Calculated properties

Within DFT (r2SCAN), Re₃C(11-23) (R-3c, #167) is found to have a surface energy of 2.4 J/m2.
In the lab, Ge (Fd-3m) shows a surface energy of 1.06 J/m² ({111} implied). Within DFT (r2SCAN), 4H-Ge(0001) is found to have a surface energy of 1.4 J/m2.
Sr₂Pd₂Al(011) (Immm, #71) was studied in DFT (r2SCAN), where its surface energy equals 0.7 J/m2.
Within DFT (r2SCAN), AlBO₃(010) (Cc, #9) is found to have a surface energy of 0.8 J/m2.
Experimentally, ZrO2 (amorphous) has a mean surface energy of 0.5 J/m² (surface in air, drop solution calorimetry). The (100) surface of anatase-type ZrO2 (I41/amd) was studied in DFT (r2SCAN), where its surface energy equals 1.1 J/m2.
Within DFT (r2SCAN), MnNiAs(001) (P4/nmm, #129) is found to have a surface energy of 0.9 J/m2.
The (30-31) surface of ScAs (P-6m2) was studied in DFT (r2SCAN) (remark: perhaps lowered by a distortion), where its surface energy equals 1.0 J/m2.
Within DFT (r2SCAN), CaTi₂O₅(011) (Pmmn, #59) is found to have a surface energy of 1.0 J/m2.